First-principles data

DFT-PBEsol predicts that SnSi$_{2}$O$_{4}$ [Pmc2$_{1}$, orthorhombic] has a formation energy per atom of -2.0 eV per atom.

mBEEF predicts that La2CCl2 [P-3m1] (remark: doubtful: it includes the strain energy of another functional's geometry) has a formation energy per atom of -1.6 eV per atom.

DFT-PBEsol predicts that SrY$_{2}$S$_{3}$ [P-3m1, trigonal] (P-3m1 site ordering, fraction of unlike pairs = 17%) has a formation energy per atom of -2.2 eV per atom.

r²SCAN-L gives CdHgZn$_{3}$Se$_{5}$ [R3m, rhombohedral] (remark: doubtful: it includes the strain energy of another functional's geometry) a formation energy per atom of -0.6 eV per atom.